Computed values

According to LDA, CoScP (Pnma) (remark: doubtful: it includes the strain energy of another functional's geometry) has a ΔH_f of -1.3 eV per atom.
According to HSE06, the (001) surface of PdCuSn (I4/mmm) (13.5 Å film) (remark: doubtful) has a density of states within about 0.2 eV of the Fermi energy of 0.434 states/eV per atom.
According to EAM (force field), the (001) facet of AlTi8 (I4/mmm) (t_film = 3.9 Å) has a surface energy σ of 1.4 J/m².
According to r²SCAN0, Cr at the Fe position in ZrFeBr6 (C2/m) (1/4 substitution) has a calculated occupied-unoccupied gap of 1.910 eV, a total spin magnetic moment of the cell of 0.000 Bohr magnetons and a largest atomic spin magnetic moment of 3.748 Bohr magnetons.
At the PBEsol level, Y2SbTe (R-3m) (remark: without LO-TO splitting) shows a highest Γ-point phonon frequency of 183 cm⁻¹.
According to PBEsol, the (010) facet of CuNi2 (C2/c) (t_film = 8.6 Å) has a mean nearest-neighbour distance of 2.402 Å, a film thickness t from the outermost nuclear positions of 7.051 Å and a minimum distance between any two atoms of 2.373 Å.
According to r2SCAN, Cr at the Fe position (next to 4 Co, 4 Fe and 4 Pd) in NiPd2Co2Fe5 (P4/mmm) (doped with 20% chromium) (remark: doubtful: it relaxed to a cell whose proportions differ from the given one's by over 8%) has a density of states within about 0.4 eV of the Fermi energy of 0.714 states/eV per atom, a spin polarisation near the Fermi level of -20.02 %, a total spin magnetic moment of the cell of 19.47 Bohr magnetons and a largest atomic spin magnetic moment of 3.251 Bohr magnetons.
At the HSE06 level, Pt5NiAs (Pmmm) (remark: doubtful: the run may have ended in a false, metastable or unconverged electronic or spin state) shows a density of states within about 0.4 eV of the Fermi energy of 0.359 states/eV per atom and a largest atomic spin magnetic moment of 1.591 Bohr magnetons.